Computed values

- SiC (P6_3mc), Cr_Si at the C-core 90° Shockley partial in the basal plane, 4H polytype, Burgers vector 1/3⟨1-100⟩, line along ⟨11-20⟩, glide plane (0001), core structure: glide set, with the single-period reconstruction, one defect per 12.3 Å of line: dielectric-dependent r2SCAN hybrid on r2SCAN geometries (remark: the same calculation in r2SCAN missed its lab check in Si) Eb to the dislocation (q = 0, Eb > 0 attractive) 0.99 eV